At the SCAN level, HfSi3C2Ge2 (#156) shows a calculated band gap of 0.00 eV.
At the DFT-LDA level, an atomically thin sheet of NbSnSe2Te2 (under an in-plane biaxial strain of +4.8%) shows a calculated band gap of 0.00 eV.